{"formula": "NbNiPt", "sg": "C2/c", "xc": "optB88-vdW", "remark": "doubtful: it includes the strain energy of another functional's geometry", "energy relative to the composition-weighted average of NbPt2 and NbNi2 in their Immm forms [meV per atom]": -10.34}